Computed values

* post-perovskite CaPtO3: r2SCAN+rVV10 cohesive energy per atom 5.23 eV/atom
* double perovskite Ba2CoWO6: r2SCAN+rVV10 cohesive energy per atom 6.18 eV/atom
* cubic barium fluoride (Fm-3m), r2SCAN-optimized structure: diffusion Monte Carlo cohesive energy per atom 5.37 eV/atom [expt.: cohesive energy 367.4 kcal/mol]
* lithium calcium aluminum fluoride (LiCAF): r²SCAN cohesive energy per atom 5.26 eV/atom
* monoclinic ZrCl4 (zirconium tetrachloride) (P2/c): r²SCAN cohesive energy per atom 4.26 eV/atom [expt.: cohesive energy 4.28 eV per atom (heats of formation)]
* orthorhombic ZnSO4·7H2O (P2_12_12_1): r²SCAN cohesive energy per atom 3.71 eV/atom
* AsI3 (R-3), on the r2SCAN+rVV10 structure: diffusion Monte Carlo cohesive energy per atom 1.84 eV/atom [expt.: cohesive energy 1.76 eV per atom (heats of formation)]
* rhombohedral Bi2Se3 (R-3m), on the r2SCAN+rVV10 structure: RPA cohesive energy per atom 2.84 eV/atom [expt.: cohesive energy 2.62 eV per atom (heats of formation)]
* monoclinic Na2Zn3(SeO3)4 (C2/c): r²SCAN cohesive energy per atom 3.73 eV/atom
* rhombohedral RbBO2 (rubidium metaborate) (R-3c): r2SCAN+rVV10 cohesive energy per atom 5.68 eV/atom
* Li2GeO3 (Cmc21): r²SCAN cohesive energy per atom 4.72 eV/atom
* NbI5 (P-1): r2SCAN+rVV10 cohesive energy per atom 2.87 eV/atom